Calculated properties

Compound, Functional, Result
Ir3Au/Ru(0001) under −1% strain at 130 °C and 10000 Pa, RPBE, min. ΔE_ex with the 2nd layer 0.19 eV; energy barrier for the OH + H reaction 0.49 eV
"Ru3Au/Ru(0001) at −1% strain, 150 °C, 100 Pa", our DFT code (PBE), min. ΔE_ex with the 2nd layer 2.07 eV; energy barrier for the OH + H reaction 1.19 eV; cleaning time (log10 of the value in seconds) 5.30
Pt/Ru(0001) at 150 °C, VASP (RPBE), min. ΔE_ex with the 2nd layer 0.61 eV; frequency of the M–CO stretching mode for atop-bound CO 476 1/cm; atop CO C-O stretch 2078 1/cm; desorption temperature 318 K; coverage of CO 0.24 ML
Cu3Pt on Cu(111) at 150 °C, RPBE, min. ΔE_ex with the 2nd layer 0.12 eV; ΔE_ads(CO) -1.14 eV
"Pt/Re/Ru(0001), 25 °C, 1 Pa", RPBE, min. ΔE_ex with the 2nd layer 0.27 eV; barrier for the reaction of atomic oxygen with atomic hydrogen 0.70 eV; energy barrier for the OH + H reaction 0.45 eV
Ir3Pt on Ir(111), RPBE, min. ΔE_ex with the 2nd layer 0.74 eV; deviation of OH above the scaling line 0.18 eV; dissolution potential 1.16 V
"(0001) facet of Os (25 °C, 100 Pa)", RPBE, min. ΔE_ex with the 2nd layer 0.00 eV; energy barrier for the OH + H reaction 0.80 eV
Re(0001)-supported Pt3Sn with an applied strain of −1% at 200 °C, RPBE, min. ΔE_ex with the 2nd layer 0.82 eV
Pt/Ir(111) at 90 °C, VASP (RPBE), min. ΔE_ex with the 2nd layer 0.46 eV; desorption temperature 310 K; coverage of CO 0.25 ML
Rh on Ru(0001) at 290 °C and 10000 Pa with +1.5% applied strain, RPBE, min. ΔE_ex with the 2nd layer 0.45 eV; barrier for the reaction of atomic oxygen with atomic hydrogen 1.18 eV; energy barrier for the OH + H reaction 0.85 eV
"Os/Rh(111) with an interlayer of Ir (190 °C, 10000 Pa)", our DFT code (PBE), min. ΔE_ex with the 2nd layer -0.54 eV; barrier for the reaction of atomic oxygen with atomic hydrogen 1.53 eV; energy barrier for the OH + H reaction 0.72 eV; cleaning time (log10 of the value in seconds) 2.92